With rev-vdW-DF2, we obtain for iridium at the silicon position in Mn5Si3-type Y₅Si₃ (substituted fraction x = 1/12) a D(E) averaged from about 0.4 eV below to about 0.4 eV above E_F of 0.700 states/eV per atom.
With DFT-LDA, we obtain for Y₃ScAl₂N₆ (space group C2/m, No. 12) (remark: doubtful: it includes the strain energy of another functional's geometry) a ΔH_mix relative to Sc₂AlN₃ (C2/m) and Y₂AlN₃ (C2/m) of 44.55 meV atom⁻¹.
With SevenNet-l3i5 (machine-learned potential), we obtain for AlGeO3 (space group P-31m) an average volume per atom of 12.1 Å^3/atom.
Calculations on BaZn₂Al₂Ga₃ (space group Cm, No. 8) with SOGGA11 (remark: doubtful: it includes the strain energy of another functional's geometry) yield a heat of formation of -0.22 eV/atom.